Calculated properties

Al₄CuIr (space group I422, tetragonal) | PET-MAD-S 1.6 (machine-learned potential) (remark: without LO-TO splitting) | top zone-centre optical mode: 342 cm⁻¹
ordered In₀.₅Ga₀.₅P (space group P3m1, trigonal), (112̄0) facet, 8.0 Å thin film | r2SCAN | mean nearest-neighbour (NN) spacing: 2.380 Å | slab thickness d between the centres of the outermost atoms: 6.665 Å | minimum interatomic distance: 2.300 Å
ordered In₀.₅Ga₀.₅N (space group P3m1, trigonal), (112̄0) facet, 10.1 Å thin film | r2SCAN+rVV10 (remark: doubtful: it includes the strain energy of another functional's geometry) | surface energy per unit area: 1.62 J m-2
InSc₂N₃ (space group Immm, orthorhombic) | LDA (remark: doubtful: it includes the strain energy of another functional's geometry) | formation energy: -1.73 eV per atom
ScInGa2O6 (space group P-3m1), (10-10) surface, 8.6 Å film | PBEsol | IP: 6.37 eV
FeV (space group Pm3̄m, cubic), (110) facet, 16.1 Å thin film | PET-OMat-S (machine-learned potential) | surface energy per unit area: 2.39 J m-2
ordered CdSe₀.₇₅Te₀.₂₅ (space group P3m1, trigonal), with +2.4% equibiaxial strain applied parallel to (0001) | PBE | unit-cell parameter a: 4.568 Å | unit-cell parameter c: 14.30 Å
MoZrN₂ (space group P6̄m2, hexagonal), (112̄0) facet, 6.0 Å thin film | PBEsol | electron work function: 3.69 eV